First-principles data

ωB97M-V//r2SCAN+rVV10 predicts that H2S on Si(111) terminated by one F atom per surface Si atom (not dissociated, surface concentration 0.87E14 cm-2) (remark: not checked against measurements; an idealized termination) has an adsorption energy (negative if bound) of -0.18 eV.
HSE06 hybrid DFT predicts that a Va_P center in zinc-blende InP (space group F-43m, No. 216) (global-minimum configuration found for each charge state) has a trace of the relaxation volume tensor for q = +3, E_F at the VBM of 29.1 Å³, a relaxation volume ΔV_rel of the +3 charge state, Fermi energy at the conduction band edge of 71.7 Å³, a biaxial strain coefficient of the formation energy ((001) plane, tensile strain positive) in charge state +3, Fermi energy at the valence-band maximum of -117 meV/% and a strain sensitivity of the charged-state formation energy at the VBM, q = +3, uniaxial tensile stress along [110], signed per unit tensile strain of -58 meV/%.
CCSD(T)//ωB97X-D3(BJ) predicts that the gas-phase dissociative electron attachment e⁻ + IrF2 → IrF⁻ + F (remark: not checked against measurements) has a minimum energy thermochemically required for the reaction at 0 K of 2.97 eV.
ωB97M-V//PBE0-D3(BJ) gives the gas-phase reaction SiH3(dmae) → SiH3 + dmae (dmae: 2-dimethylaminoethoxo) (remark: not checked against measurements) a bond dissociation enthalpy (BDE) at 298 K of 465.3 kJ mol⁻¹, a free energy change ΔG for the reaction at 298 K, 1 bar of 411 kJ mol⁻¹, a free energy change ΔG for the reaction at 500 K, 1 bar of 373 kJ mol⁻¹ and a free energy change ΔG for the reaction at 700 K, 1 bar of 335 kJ mol⁻¹.